DFT results

formula	space group	system	functional	remark	result
Zr5Au3	P4/mmm	-	DFT-PBEsol	-	C33 158.2 GPa; C44 64.68 GPa; Poisson's ratio from the Hill-averaged bulk and shear moduli 0.365; speed of sound (longitudinal, polycrystalline) 4.190 km/s; vt (polycrystal) 1.932 km/s; θD^el 238.1 K
K2MnCl4Br2	I4/mmm	+2.4% [001] uniaxial strain	DFT (LDA)	-	net magnetization 0.33 μB per atom
Ca2Nb2O7	C2/m	+2% biaxial strain in the (001) plane, other dimensions held	DFT-PBEsol	doubtful	orientationally averaged effective hole mass (harmonic average) 2.147 m_e
Ru3Al2B2	Cmmm	-	DFT-PBEsol	-	mean density of states in a window of roughly ±0.2 eV centred on EF 0.392 states/eV per atom; Hill-averaged shear modulus GH 111.5 GPa; polycrystalline Young's modulus (Hill) 291.3 GPa; Poisson's ratio from the Hill-averaged bulk and shear moduli 0.306; speed of sound (longitudinal, polycrystalline) 7.002 km/s; vt (polycrystal) 3.703 km/s
SnGe12C3	Pm	-	GFN1-xTB (tight binding)	-	softest optical mode frequency at q = 0 (negative if unstable) -66.81 1/cm
KCdGeO3F	P-6m2	-	SevenNet-0 (machine-learned potential)	without LO-TO splitting	highest optical phonon frequency at Γ 798 1/cm
C28H14I2N4	P-1	-	PET-MAD-S 1.6+D3(BJ) (machine-learned potential)	doubtful: it relaxed to a cell whose proportions differ from the given one's by over 8%	volume per atom 11.5 Å³ per atom
Pb4Hg4S7Se	P3m1	-	DFT-HSE06	-	calculated band-gap energy 0.64 eV
Cd5HgSSe5	P3m1	-	PET-MAD-S 1.6 (machine-learned potential)	-	softest optical mode frequency at q = 0 (negative if unstable) 21.05 1/cm
BaSiO3	P212121	-1.2% biaxial strain in the (001) plane	DFT-PBEsol	-	volume per atom 15.6 Å³ per atom
SrIn2As2	R-3m	-	DFT-r2SCAN	-	calculated density 5.423 g/cm³; nearest-neighbor distance averaged over all atoms 2.811 Å; lattice parameter a 4.260 Å; c-axis lattice parameter 27.30 Å; average nearest-neighbor distance at the 4-coordinate In site 2.740 Å
CuPtCo2O4	P2/c	2 GPa	TM	-	mean density of states in a window of roughly ±0.4 eV centred on EF 0.309 states/eV per atom